formula	symmetry	system	functional	remark	result
ZrPt5Zn4	P4/mmm	-	r²SCAN	-	formation energy -0.70 eV/atom
LaHfNO2	No. 24	neutral La-site vacancy (V_La), 30-site supercell	optPBE-vdW	doubtful: the run may have ended in a false, metastable or unconverged electronic or spin state	net spin magnetisation per cell 0.001 μB; highest spin moment of any atom 0.000 μB